Task: estimate the r2SCAN+rVV10 result for YCuAs2 (space group P4/nmm).
Answer: formation energy -0.96 eV/atom

Q: What does r2SCAN give for Ti2FeCo3GaGe (space group Cmme)?
A: The bulk modulus is 179 GPa.